Task: estimate the r²SCAN+U result for NaAg₂MnCl₆ [P1].
Answer: m(Mn) 4.46 Bohr magnetons

Task: estimate the r²SCAN+rVV10 result for La₈Ir₃PdTe₄ [R-3m].
Answer: Bader volume averaged over La sites 23.1 Å3, Bader volume averaged over Ir sites 33.5 Å3, Bader volume averaged over Pd sites 32.1 Å3 and Bader volume averaged over Te sites 41.4 Å3